Simulation summary

Crystal & Space group & Method & Result \\
\hline
ZnCuAl$_4$O$_8$ & F$\bar{4}$3m, cubic & PBEsol+U & magnetic moment 0.07 μB/atom \\
InBi & Fm-3m & MS0 & density of states within about 0.2 eV of the Fermi level 0.607 states/eV per atom; mean Fermi velocity 11.46 10⁵ m/s \\